AgCd5 in I4/mcm | PET-MAD-S 1.6 (machine-learned potential) (remark: doubtful: the cell is unstable against strain in DFT) | bulk elastic modulus 57 GPa
Mo4CuGeC2 in P-6m2 | HSE06 | bulk elastic modulus 220 GPa
NaMgSbCl6 in P312 | PBEsol | bulk elastic modulus 21 GPa
Pt4AgPdPb2 in I4/mmm | PET-OMAD-S (machine-learned potential) | bulk elastic modulus 161 GPa